Computed values

Calculations on the reaction TaCl5 → TaCl4* + Cl* at a full inhibitor layer of butanethiol (bound by BuSH → C4H9* + S* + ½ H2; 2.7 per nm²) on clean tungsten (110) surface (supercell area of 1.48 nm²) with r2SCAN+rVV10 (remark: the inhibitors move aside, over an unknown barrier) yield a length of the reacting Ta–Cl bond in the transition-state structure of 3.20 Å, a length of the reacting Ta–W bond in the transition-state structure of 3.13 Å and a length of the reacting Cl–W bond in the transition-state structure of 2.39 Å.